According to r2SCAN+rVV10, the etch step *Zn + *OH + HF(g) → *Zn-F + H2O(g) (HF turning OH into H2O) on hydroxylated wurtzite ZnO(0001), with 5.6 bridging OH per nm² (periodic surface cell, 1.08 nm² in area) (remark: the polar slab has an unscreened field) has a d(Zn–F) of the new bond in the product of 2.10 Å.